Calculated properties

Compound, System, Functional, Remark, "Energy relative to the mean O site, charge state +2 [eV]"
an O vacancy in amorphous InGaZnO4 of low density (5.24 g/cm³), mean over O sites bonded to 2 In + 2 Zn, r2SCAN, a learned potential made the glass; not checked against measurements, -0.27